Calculated properties

- bare θ-TaN(0001), ending in Ta, Cl atom (in Cl2Hf; bonded to Hf, and to Ta of the surface; one of 2 alike) of reacted HfCl4 (split into Cl2Hf (on Ta) and 2 × Cl (on Ta)), surface coverage 1.12 nm⁻²: r2SCAN+rVV10 (remark: the surface is metastable, as it has a lower form; other products may be lower) length of the Cl–Hf bond 2.47 Å, bond length between adsorbate Cl and surface Ta 2.68 Å, z coordinate relative to the highest non-hydrogen atom of the slab without adsorbate 2.8 Å
- clean silicon (111) surface with its 2×2 adatom–rest-atom reconstruction, Cl atom (bonded to Hf, and to Si of the surface) of intact adsorbed HfCl4, surface coverage 0.65 nm⁻²: r2SCAN+rVV10 (remark: the real surface's full reconstruction is left out; partly dissociated, with a bond stretched by over 18%; at best metastable, as a reacted form is lower) length of the Cl–Hf bond 2.72 Å, bond length between adsorbate Cl and surface Si 2.25 Å, z coordinate relative to the highest non-hydrogen atom of the slab without adsorbate 2.2 Å